Calculated properties

compound & space group & system & theory & remark & dissociative adsorption energy of CO with fragments on neighboring sites, relaxed and evaluated with a machine-learned potential [eV] \\
\hline
Ni4Co4Fe & I4/mmm & (3 0 1) surface plane & PET-MAD, on structures that it relaxed and DFT didn't & on (301), next to Co, Fe and Ni & -1.79 \\